Simulation summary

According to HISS, Zr-site Lu (Lu_Zr) in La2Zr2O7 pyrochlore (1 in every 8 substituted) (remark: doubtful: the cell isn't fully relaxed) has a calculated max. energy gap near E_F of 5.493 eV, a calculated electronic gap between occupied and empty levels of 0.168 eV, a total spin magnetic moment of the cell of 1 μ_B and a maximum site-projected spin moment of 0.294 μ_B.
At the GGA-PBEsol level, the tetragonal NiB (110) surface [#141] (thickness t = 4.1 Å) shows a specific surface energy of 1.77 J m⁻².
At the GGA-PBEsol level, the tetragonal CoAlGe (100) surface [#129] (thickness t = 7.8 Å) shows a net spin moment of 0.00 μB/atom.
According to GGA-PBEsol, Ga substituting for Zn in MgCdZnSe3 [Imm2] (1 in 5) has a calculated max. energy gap near E_F of 1.028 eV and a calculated electronic gap between occupied and empty levels of 0.000 eV.
At the BEEF-vdW level, the rhombohedral Ba2Pt6GaAs (11-20) surface [#166] (thickness t = 6.7 Å) shows a calculated band gap of 0.00 eV.
According to GGA-PBEsol, tetragonal SmCo2Si2 [#139] has a lattice parameter along the a axis of 3.856 Å, a lattice parameter c of 9.918 Å, a mass per unit volume of 7.307 g/cc, a nearest-neighbor distance averaged over all atoms of 2.408 Å and a separation of the closest pair of atoms of 2.253 Å.
According to GGA-PBEsol, As-site Ge (Ge_As) in chalcopyrite ZnSnAs2 [#122] (1 in every 16 substituted) has a calculated electronic gap between occupied and empty levels of 0.000 eV.
At the LDA level, monoclinic ZrTaPtGe2 [#8] (remark: doubtful: it includes the strain energy of another functional's geometry) shows a formation energy per atom of -0.61 eV per atom.
At the r²SCAN level, a neutral O-site vacancy (V_O) (site 2 of 3) in monoclinic KCrC4H4O10 [#12] (40-site supercell) shows a total spin magnetic moment of the cell of 6 μ_B and a maximum site-projected spin moment of 2.588 μ_B.
At the r²SCAN+rVV10 level, the tetragonal Co2ZnAl3 (110) surface [#123] (thickness t = 8.1 Å) shows a net spin moment of 0.26 μB/atom.
At the r²SCAN level, Ti5TaCo4 [P4/mmm] shows a cell volume per atom of 14.2 A^3/atom.
At the r²SCAN level, monoclinic Rb4K2Fe2O5 [#8] shows a lattice parameter along the a axis of 6.980 Å, a b of 11.57 Å and a lattice parameter c of 6.895 Å.
At the GGA-PBEsol level, tetragonal FeAlGe [#129] shows a DOS within ~0.4 eV of E_F of 0.662 states/eV per atom.
According to r²SCAN, the tetragonal Fe3Pt2Pd (110) surface [#123] (thickness t = 7.6 Å) has a DOS within ~0.2 eV of E_F of 0.815 states/eV per atom, a spin polarisation near the Fermi level of -61.47 % and a maximum site-projected spin moment of 3.338 μ_B.
At the HISS level, the (110) surface of MgPd5Ag4 [P4/mmm] (6.7 Å film) shows a calculated band gap of 0.00 eV.
According to GGA-PBEsol, a neutral Co vacancy in Ir2CoAl3 [P4/mmm] (24-atom cell) has a DOS within ~0.4 eV of E_F of 0.286 states/eV per atom, a total spin magnetic moment of the cell of 0.083 μ_B and a maximum site-projected spin moment of 0.039 μ_B.